Calculated properties

Ti7Nb3 (space group C2/m), (110) surface, 13.0 Å film; BEEF-vdW; electron work function 3.96 eV
YAuSi (space group Pnma), (001) surface, 11.6 Å film; DFT-PBEsol; electron work function 3.16 eV
VGe2O6 (space group C2/c), (001) surface, 10.4 Å film; HSE12s (remark: doubtful: this k-mesh is coarse for a metal); electron work function 6.75 eV
tetragonal In2Pt (space group I4/mcm), (101) facet, 4.2 Å film; DFT-PBEsol; electron work function 4.37 eV
tetragonal SbScSe (space group P4/nmm), (110) facet, 5.4 Å film; HISS (remark: doubtful); electron work function 3.30 eV
cubic AuSb (space group Fm-3m), (110) facet, 6.0 Å film; DFT-PBEsol (remark: doubtful); electron work function 4.54 eV
tetragonal Ag4Au4Pd (space group I4/mmm), (100) facet, 8.6 Å film; DFT (r2SCAN); electron work function 4.62 eV
monoclinic Mo8Ta2W (space group C2/m), (001) facet, 6.8 Å film; hybrid DFT (HSE06); electron work function 3.62 eV
orthorhombic GeHfIr (space group Pnma), (100) facet, 12.9 Å film; r2SCAN+D3(BJ)+SOC; electron work function 3.23 eV
hexagonal Ga3Sr2Zn6 (space group P-62m), (10-10) facet, 20.0 Å film; BEEF-vdW; electron work function 3.43 eV
tetragonal Ni2Pu2Sn (space group P4/mbm), (100) facet, 3.5 Å film; LDA+SOC (remark: not the ground state); electron work function 3.15 eV
Ge2Ru3Ta, (101) film, about 11 Å thick (on the ordered crystal's own axes), with Pt for the outermost Ru; optB88-vdW; electron work function 5.16 eV
TiWCu, (100) film, about 8 Å thick (on the ordered crystal's own axes), with Pt for the outermost Cu; N12; electron work function 3.72 eV
hexagonal N4NbTa2Zr (space group P-6m2), (11-20) facet, 4.5 Å film; DFT (r2SCAN); electron work function 4.02 eV
Au5Zn2Ga2, (001) film, about 10 Å thick (on the ordered crystal's own axes); DFT-PBEsol; electron work function 4.45 eV
Y3PdAl3Si2, (10-10) film, about 12 Å thick (on the ordered crystal's own axes), with La for the outermost Y; DFT-PBEsol; electron work function 2.34 eV
InScZr, (100) film, about 8 Å thick, with Pb for the outermost In; DFT (LDA); electron work function 3.49 eV
NiYb (space group Pnma), (010) surface, 5.8 Å film; DFT (r2SCAN); electron work function 3.20 eV
NbAu4 (space group I4/mmm), (101) surface, 8.6 Å film; HSEsol; electron work function 4.87 eV
tetragonal In3Sc2Sr (space group P4/mmm), (101) facet, 13.8 Å film; DFT-PBEsol; electron work function 3.43 eV
hexagonal CrMoN4Ta2 (space group P-6m2), (11-20) facet, 5.7 Å film; r2SCAN+rVV10; electron work function 3.98 eV
monoclinic Au6ScZr2 (space group C2/m), (010) facet, 23.0 Å film; HISS; electron work function 4.58 eV
orthorhombic BaHg2 (space group Imma), (110) facet, 10.8 Å film; BEEF-vdW; electron work function 3.10 eV
BaLaNi2As2 (space group P-3m1), (11-20) surface, 8.2 Å film; MS1; electron work function 3.16 eV